Simulation summary

monolayer GeSe in the SnS structure (at +4% biaxial strain, relaxed from a polar start) was studied in HSE06 on r2SCAN+rVV10 geometries (remark: not checked against measurements), where its in-plane P_2D equals 467 pC/m and its effective charge per metal atom averaged over the polar displacement equals 3.9 e.
Within HSE06 on r2SCAN+rVV10 geometries, an SnS-type monolayer of GeS (at -4% biaxial strain, relaxed from a polar start) (remark: not checked against measurements) is found to have an in-plane P_2D of 569 pC/m and an effective charge per metal atom averaged over the polar displacement of 4.6 e.
an NbOI2-type monolayer of NbOBr2 (at -2% strain along the halogen-bridged axis with the other axis held, relaxed from a polar start) was studied in HSE06 on r2SCAN+rVV10 geometries (remark: not checked against measurements), where its in-plane P_2D equals 130 pC/m and its effective charge per metal atom averaged over the polar displacement equals 9.6 e.
monolayer SnSe in the SnS structure (at +2% biaxial strain, relaxed from a polar start) was studied in HSE06 on r2SCAN+rVV10 geometries (remark: not checked against measurements), where its in-plane P_2D equals 321 pC/m and its effective charge per metal atom averaged over the polar displacement equals 4.5 e.